First-principles data

Calculations on Hf2Rh (space group I4/mcm) with DFT (PBEsol) (remark: without LO-TO splitting) yield a highest optical phonon frequency at Γ of 222 cm^-1. Calculations on LaMo5 (space group P4/mmm) with DFT (PBEsol) yield a density of states within about 0.2 eV of the Fermi energy of 1.019 states/eV per atom.